Calculated properties

With MACE-MPA-0 (machine-learned potential), we obtain for hexagonal Ti6AlSiC4 in P-6m2 a V/N of 12.4 Å³ per atom. With PBE, we obtain for orthorhombic Ca2Ni3O5 in Immm a magnetic moment per atom of 0.33 Bohr magnetons per atom. With LAK, we obtain for GeBi2In2Te7 in P-3m1 (remark: doubtful: it includes the strain energy of another functional's geometry) a formation energy of -0.16 eV atom⁻¹. With PBE+D2, we obtain for In3GaSe3S in P3m1 an average electron effective mass of 0.09 m₀. Calculations on monoclinic ordered Ta0.4Nb0.6As in C2/m with MACE-MPA-0 (machine-learned potential) yield a V/N of 18.6 Å³ per atom. With PBEsol, we obtain for monoclinic LuSc5Ta2O14 in C2 (+3.6% biaxial strain parallel to (001)) a reciprocal of the direction-averaged inverse hole effective mass of 1.797 m₀, a total energy per atom referenced to zero strain of 22.18 meV atom⁻¹ and a mean in-plane stress (negative in compression) of 8.487 GPa. Calculations on monoclinic SrLuAl4Ge4 in P2/m (+2.4% biaxial strain parallel to (001)) with PBE yield a longest center-to-vertex distance in the Al coordination polyhedron of 2.636 Å and an out-of-plane strain normal to (001) of -1.701 %. In the lab, NaFeO2 (β, Pna21) shows an ordered moment of 4.2 μB (for Fe, 290 K). Calculations on NaFeO2 in C2/m with vdW-DF2 yield a largest single-site spin moment (m_max) of 3.789 Bohr magnetons.